First-principles data

When heavily Cd-doped γ-InSe (R3m), [Cd] = 5.3×10²⁰ cm⁻³ (3.12% of In sites) (bulk layered crystal, periodic array of neutral dopants, site beside 3 Se and 1 In (in its layer's lower half, along z), at the undoped r2SCAN+rVV10 lattice, site symmetry 3m, no spin-orbit coupling) is calculated with r²SCAN on r²SCAN+rVV10 geometries (remark: not checked against measurements; another form is close in energy, and other methods may prefer it), the number of free holes per dopant is 1.